First-principles data

Crystal  System  Method  Remark  Result
clean Ru(0001) surface  C atom (bonded to 3 H and Si; one of 2 alike) of intact adsorbed SiMe2Cl2, surface coverage 0.99 nm⁻²  PBEsol ΔSCF on r2SCAN+rVV10 geometries  not checked against measurements; at best metastable, as a reacted form is lower; the hole is probably overscreened in this small cell  core-level C 1s binding-energy shift (relative to C bonded to 3 H and Si in gaseous SiMe2Cl2, after adding the adsorbate-free surface's work function) -0.75 eV
clean (101)-oriented anatase-type TiO2 surface  C atom (bonded to H and 3 F) of intact adsorbed CHF3, surface coverage 0.86 nm⁻²  PBEsol ΔSCF on r2SCAN+rVV10 geometries  not checked against measurements  ΔBE(C 1s) vs. C bonded to H and 3 F in CHF3(g) -1.37 eV
hydroxylated wurtzite ZnO(0001), with 5.6 bridging OH per nm²  C atom (in C5H7O2; bonded to O and 2 C; one of 2 alike) of reacted acetylacetone (enol) (split into C5H7O2 (on Zn) and H (on O)), coverage 0.92 per nm²  r2SCAN ΔSCF on r2SCAN+rVV10 geometries  not checked against measurements; the slab has an unscreened polarization field; other products may be lower; less sure, as electrons probably drifted into a level that the hole pulls down  C 1s CLS relative to the C bonded to O and 2 C in gas-phase acetylacetone (Hacac), with C–O bond 1.25 Å and C–C bonds 1.43 to 1.50 Å -2.44 eV; final-state (screening) part of the C 1s shift (relative to C bonded to O and 2 C in gaseous Hacac, C-O 1.25 Å, C-C 1.43 to 1.50 Å) -1.62 eV
bare α-Al2O3 (1-102) substrate  C atom (bonded to 3 H and C) of intact adsorbed EtOH, surface coverage 0.82 nm⁻²  r2SCAN ΔSCF on r2SCAN+rVV10 geometries  not checked against measurements  C 1s BE shift relative to the free EtOH molecule (C bonded to 3 H and C) -0.17 eV; initial-state part of the C 1s shift (relative to C bonded to 3 H and C in gaseous EtOH) 1.10 eV; final-state (screening) part of the C 1s shift (relative to C bonded to 3 H and C in gaseous EtOH) -1.27 eV